First-principles data

- 3C-GeC: HSE12+SOC (remark: doubtful: it includes the strain energy of another functional's geometry) alloy formation energy referenced to the Fd-3m phases of germanium and carbon 351.6 meV per atom
- GeC7 (space group P-43m, cubic): LAK (remark: doubtful: it includes the strain energy of another functional's geometry) alloy formation energy referenced to the Fd-3m phases of germanium and carbon 773.3 meV per atom